Calculated properties

EuAl2Cl8 in P2/c; r2SCAN+rVV10; magnetic moment 0.64 μB/atom